DFT results

BaLaNiSbO6 [Cm, No. 8] (on the lattice of BaLaNiBiO6) was studied in DFT-PBEsol (remark: doubtful), where its electron effective mass equals 2.09 m_e.

C16H10ZnN4O2 [P-1, No. 2] was studied in HSE06+D3(BJ) (remark: doubtful: the cell isn't fully relaxed), where its calculated energy band gap equals 3.49 eV.

ordered Mg0.875Zn0.125 [P-6m2, No. 187] (-1% uniaxial strain along [1-100]) was studied in DFT-r2SCAN, where its calculated energy band gap equals 0.00 eV.

SiH2Br2 [C2/c, No. 15] was studied in HISS, where its calculated energy band gap equals 6.72 eV.

Within OFR2, LiNi2 [Fd-3m, No. 227] is found to have a heat of formation of 0.00 eV per atom.

Within DFT-r2SCAN, LiSc2OsO6 [P21/c, No. 14] (+1% biaxial strain in the (001) plane) is found to have a cell parameter a of 5.100 Å, a lattice constant b of 5.390 Å, a cell length c of 9.037 Å, a density of 6.003 g/cm³, an average nearest-neighbor distance ⟨d_NN⟩ of 1.994 Å and a shortest center-to-vertex distance in the Li coordination polyhedron of 1.982 Å.

Within DFT (LDA), LaB4C4 [P-6m2, No. 187] (+2.4% biaxial strain in the (0001) plane, other dimensions held) is found to have an electronic DOS in a window of about ±0.2 eV centered on the Fermi energy of 0.440 states/eV per atom, an energy relative to the unstrained structure of 24.13 meV per atom and a mean biaxial stress (tension positive) of 12.34 GPa.

1T-SiTe2 [P-3m1] (+1.2% uniaxial strain along [1-100]) was studied in HSE06+D3(BJ), where its V/N equals 25.4 Å³ per atom.

Y4AuAsSe2 [P2/m] (-1.6% uniaxial strain along [010]) was studied in DFT-r2SCAN, where its largest Au–ligand distance in the first coordination shell equals 2.894 Å and its avg. transverse strain ε_T equals 0.502 %.

Zn3Hg3S4Te2 [P3m1, No. 156] was studied in MACE-MPA-0 (machine-learned potential), where its lowest q = 0 optical phonon frequency ν_opt (minus sign if imaginary) equals 13.16 cm⁻¹.

Ir7Ga [Fm-3m, No. 225] was studied in DFT-HSE06, where its K_0 equals 357 GPa.

Gd2BiO2 [I4/mmm, No. 139] (-2% biaxial strain in the (001) plane) was studied in DFT-r2SCAN, where its electronic DOS in a window of about ±0.2 eV centered on the Fermi energy equals 0.121 states/eV per atom, its spin polarization around the Fermi energy equals -3.38 %, its maximum local spin moment equals 6.907 Bohr magnetons, its energy relative to the unstrained structure equals 9.696 meV per atom and its mean biaxial stress (tension positive) equals -3.854 GPa.

Within DFT-HSE06, SnZnTe2 [P63mc] (remark: doubtful: it includes the strain energy of another functional's geometry) is found to have a heat of formation of -0.32 eV per atom.

Ni4SnSb [P4mm, No. 99] (+4.5% shear strain between [001] and [110]) was studied in DFT-r2SCAN, where its electronic DOS in a window of about ±0.2 eV centered on the Fermi energy equals 0.672 states/eV per atom, its energy relative to the unstrained structure equals 3.846 meV per atom and its τ equals 1.806 GPa.

Pd2CuSn4 [R-3m, No. 166] (+2% biaxial strain in the (11-20) plane) was studied in DFT-r2SCAN, where its V/N equals 21.1 Å³ per atom.

fcc xenon was studied in MGGAC, where its electron effective mass equals 0.43 m_e.

Within WC, ruthenium dioxide [P42/mnm, No. 136] (+1% biaxial strain in the (110) plane) is found to have an electronic DOS in a window of about ±0.2 eV centered on the Fermi energy of 0.594 states/eV per atom.

ordered VNbS2.5Se1.5 [Pm, No. 6] (spins alternating (001) planes) was studied in SOGGA11 (remark: doubtful: it includes the strain energy of another functional's geometry), where its ΔE with respect to the FM-initialized state equals -1.61 meV per V atom.

Experiment gives NaCl (Fm-3m) a bulk modulus of 24 GPa (300 K). Within MACE-MPA-0 (machine-learned potential), sodium chloride [R3m, No. 160] is found to have a K_0 of 19 GPa.

Cd2NiO3 [P-3m1] (spins tetrahedral) was studied in DFT (LDA), where its maximum local spin moment equals 1.431 Bohr magnetons and its energy relative to the FM-initialized state equals 24.98 meV per Ni atom.

Within AM05, Ti2Fe2Rh2SiAl [P-4m2] (on the lattice of Ti2Fe2Rh2GaAl) is found to have a net magnetic moment μ of 0.12 μB per atom.

Within rVV10, C8H6Br4 [P-1, No. 2] is found to have a calculated energy band gap of 2.69 eV.

ordered MoS0.5Te1.5 [Pm, No. 6] was studied in DFT-HSE06, where its electronic DOS in a window of about ±0.2 eV centered on the Fermi energy equals 0.140 states/eV per atom.

Within DFT-r2SCAN, SrScAgTe3 [Cmcm, No. 63] is found to have a V/N of 29.5 Å³ per atom.